Within r²SCAN+rVV10, a Cl atom (bonded to Zr; one of 4 alike) of intact adsorbed ZrCl4 on α-quartz SiO2(10-10) with 7.6 vicinal silanols per nm² (coverage 0.76 per nm²) is found to have a bond length d(Cl-Zr) of 2.36 Å and a perpendicular height above the outermost heavy atom of the adsorbate-free substrate of 1.8 Å.